First-principles data

## the aqueous cleavage of the Si-Si bond of SiH(OSiH3)2-SiH3 (a cluster model of silicon's native oxide) by F⁻, 3 further explicit waters, etchant at 1 mol/L, associative path
ωB97M-V/SMD//B3LYP-D4 results
remark: this method missed its lab check
ΔE_elec of hydrogen-transfer TS4 relative to infinitely separated reactants: -22.5 kJ mol⁻¹
electronic energy change from the isolated reactants to the product complex: -169.0 kJ mol⁻¹

## Si–N bond-breaking reaction between HF2⁻ and a cluster mimicking silicon nitride (SiF3-NH2) under aqueous conditions, 3 further explicit waters, etchant at 1 mol/L, associative path
ωB97M-V/SMD//B3LYP-D4 results
remark: this method missed its lab check
electronic energy of the fourth transition state relative to the separated reactants (Si-N breaks and H transfer): -93.4 kJ/mol
electronic energy change from the isolated reactants to the product complex: -181.9 kJ mol⁻¹

## Nb–O bond cleavage in NbO(OH)2-ONbO(OH)2 (a cluster model of Nb2O5) by H2O2 in aqueous solution with the reagent's O–O bond left intact, 3 further explicit waters, etchant at 1 mol/L, a path on which the metal first binds the new group
ωB97M-V/SMD//B3LYP-D4 results
remark: this method missed its lab check; no saddle was found, so a constrained structure stands in for it; includes the metal's uptake of water; the metal may hold too few waters; forms with a further bridge, which can be much lower, were left out
electronic energy of TS4 (Nb–O bond cleavage) relative to the separated reactants: -76.7 kJ mol⁻¹

## aqueous Y(OH)F(H2O)-OY(OH)2(H2O) + H3PO4 reaction (Y–O cleavage, Y2O3 cluster model), 3 further explicit waters, etchant at 1 mol/L, a path on which the metal first binds the new group
ωB97M-V/SMD//B3LYP-D4 results
remark: this method missed its lab check; the vibrations don't confirm a saddle; includes the metal's uptake of water; the metal may hold too few waters; forms with a further bridge, which can be much lower, were left out
electronic energy of TS4 (Y–O bond cleavage) relative to the separated reactants: -239.4 kJ mol⁻¹

## aqueous cleavage of the Si-O bond of SiF3-OSO2OH (a cluster model of SiO2 in sulfuric acid) by acid hydrolysis with H3O⁺, 3 further explicit waters, etchant at 1 mol/L, associative path
ωB97M-V/SMD//B3LYP-D4 results
remark: this method missed its lab check; probably too high, as the hydronium must stay beside the bond
electronic energy of TS4 (Si–O bond cleavage) relative to the separated reactants: -69.9 kJ mol⁻¹
electronic energy change from the isolated reactants to the product complex: -81.6 kJ mol⁻¹

## Ge–H oxidation reaction of GeF3-H with the HO2⁻ ion in aqueous solution, 3 further explicit waters, etchant at 1 mol/L, multistep oxidation
ωB97M-V/SMD//B3LYP-D4 results
remark: this method missed its lab check
electronic energy of the fourth transition state relative to the separated reactants (2 H transfers): -79.1 kJ/mol
electronic energy change from the separate reactants to the fourth intermediate (adduct): -83.7 kJ mol⁻¹
electronic energy change from the isolated reactants to the product complex: -531.6 kJ mol⁻¹

## attack of H2SO4(aq) that breaks the Si–N bond of SiF3-N(SiH3)2 (a cluster representing silicon nitride), 3 further explicit waters, etchant at 1 mol/L, its parts already together, associative path
ωB97M-V/SMD//B3LYP-D4 results
remark: this method missed its lab check
electronic energy of the fourth transition state relative to the separated reactants (Si-O forms and H transfer): -34.5 kJ/mol
electronic energy change from the separate reactants to the fourth intermediate (adduct): -57.3 kJ mol⁻¹
electronic energy of the fifth transition state (Si–N bond breaking) relative to the isolated reactants: -37.1 kJ mol⁻¹
electronic energy change from the isolated reactants to the product complex: -74.4 kJ mol⁻¹

## Si-N bond breaking in silicon nitride (modeled by the cluster SiF3-N(SiH3)2) by an aqueous F⁻/NH4⁺ etchant, 3 further explicit waters, etchant at 1 mol/L, its parts already together, associative path
ωB97M-V/SMD//B3LYP-D4 results
remark: this method missed its lab check
electronic energy of the fourth transition state relative to the separated reactants (2 H transfers): -66.4 kJ/mol
electronic energy change from the separate reactants to the fourth intermediate (adduct): -114.0 kJ mol⁻¹
electronic energy of the fifth transition state (Si–N bond breaking) relative to the isolated reactants: -101.8 kJ mol⁻¹
electronic energy change from the isolated reactants to the product complex: -120.6 kJ mol⁻¹

## aqueous cleavage of the Si-Si bond of SiH2-SiH2 in the ring SiH2(SiH2)3 (a cluster model of amorphous silicon) by F⁻, 3 further explicit waters, etchant at 1 mol/L, associative path
ωB97M-V/SMD//B3LYP-D4 results
remark: this method missed its lab check
ΔE_elec of hydrogen-transfer TS4 relative to infinitely separated reactants: -5.8 kJ mol⁻¹
electronic energy change from the isolated reactants to the product complex: -137.1 kJ mol⁻¹

## Si–N bond cleavage in the silicon nitride cluster model Si(NH2)2(OH)-NHSiH3 by HF with H3PO4 in aqueous solution, 3 further explicit waters, etchant at 1 mol/L, its parts already together, associative path
ωB97M-V/SMD//B3LYP-D4 results
remark: this method missed its lab check
electronic energy of TS4 (Si–N bond cleavage) relative to the separated reactants: -166.3 kJ mol⁻¹
electronic energy change from the isolated reactants to the product complex: -204.9 kJ mol⁻¹

## the aqueous cleavage of the Si-Ge bond of SiHF2-GeH3 (a cluster model of SiGe) by F⁻, 3 further explicit waters, etchant at 1 mol/L, associative path
ωB97M-V/SMD//B3LYP-D4 results
remark: this method missed its lab check
electronic energy of the fourth transition state relative to the separated reactants (2 H transfers): -43.4 kJ/mol
electronic energy change from the isolated reactants to the product complex: -180.8 kJ mol⁻¹

## aqueous reaction in which F⁻ breaks the Ge-Ge bond of the Ge model cluster GeF3-GeH3, 3 further explicit waters, etchant at 1 mol/L, associative path
ωB97M-V/SMD//B3LYP-D4 results
remark: this method missed its lab check
electronic energy of the fourth transition state relative to the separated reactants (2 H transfers): 67.2 kJ/mol
electronic energy change from the isolated reactants to the product complex: -75.1 kJ mol⁻¹

## cleavage of the Si–O bond in SiF3-OH by aqueous H3PO4, 3 further explicit waters, etchant at 1 mol/L, associative path
ωB97M-V/SMD//B3LYP-D4 results
remark: this method missed its lab check
electronic energy of TS4 (Si–O bond cleavage) relative to the separated reactants: -26.9 kJ mol⁻¹

## acid hydrolysis of the Si–N bond in the silicon nitride cluster model Si(NH2)2F-NHSiH3 by H3O⁺ in aqueous solution, 4 further explicit waters, etchant at 1 mol/L, associative path
ωB97M-V/SMD//B3LYP-D4 results
remark: this method missed its lab check
electronic energy of TS4 (Si–N bond cleavage) relative to the separated reactants: -81.2 kJ mol⁻¹
electronic energy change from the isolated reactants to the product complex: -182.4 kJ mol⁻¹

## GaCl2(H2O)-PH2 + H2O2 reaction in water (Ga–P bond oxidation, cluster model of GaP), 3 further explicit waters, etchant at 1 mol/L, multistep oxidation
ωB97M-V/SMD//B3LYP-D4 results
remark: this method missed its lab check; includes the metal's uptake of water; the metal may hold too few waters
electronic energy of TS4 (Ga–P bond cleavage) relative to the separated reactants: -368.0 kJ mol⁻¹
electronic energy change from the isolated reactants to the product complex: -400.4 kJ mol⁻¹

## GeH(OH)2-SiH3 + H2O2 reaction in water (Ge–Si bond oxidation, cluster model of SiGe), 3 further explicit waters, etchant at 1 mol/L, multistep oxidation
ωB97M-V/SMD//B3LYP-D4 results
remark: this method missed its lab check
electronic energy of the fourth transition state relative to the separated reactants (Si-O breaks and 3 H transfers): 13.4 kJ/mol
electronic energy of the fourth intermediate relative to the separated reactants (with the bond broken and nothing in its place): -52.2 kJ/mol
electronic energy of the fifth transition state relative to the separated reactants (Ge-O forms, O-O breaks and 3 H transfers): 32.0 kJ/mol
electronic energy change from the isolated reactants to the product complex: -500.1 kJ mol⁻¹